| formula | symmetry | system | functional | remark | result |
|---|---|---|---|---|---|
| (011)-oriented orthorhombic InVO$_{4}$ surface | - | outermost layer 2 O, subsurface 2 O and V | r2SCAN | - | filled surface states above valence top 0.67 eV; tensile surface stress averaged over directions 0.4 N/m |
| CdTe | - | interstitial H (H$_{i}$) diffusion, zinc-blende, -1 charge state | HSE06 | this method missed its lab check | migration barrier (in all three dimensions) 0.78 eV |
| Sr2YAg5S6 | C2/m | F on S's site, site 4i at 0.4 0 0.27, in the growth that favours it most | r²SCAN with HSE06 band edges | - | formation energy with Fermi level at valence band top (charge +1) 0.27 eV; formation energy with Fermi level at valence band top (charge 0) 1.84 eV; formation energy with Fermi level at valence band top (charge -1) 2.95 eV |
| (110)-oriented tetragonal Ruddlesden-Popper Sr$_{3}$Hf$_{2}$O$_{7}$ surface | - | outermost layer a half layer of O, subsurface Sr$_{3}$Hf$_{2}$O$_{3}$, from the bulk band edges | r2SCAN | - | electron affinity 1.74 eV |